DFT results

Task: estimate the PBEsol result for a lone Mg adatom on the CH3-terminated Si(111) surface, one CH3 per top-layer Si atom (remark: the same calculation in r2SCAN+rVV10 missed its lab check on metal adatoms).
Answer: adsorption energy from the free atom, in one structure with a surface group's bond to H opened 0.224 eV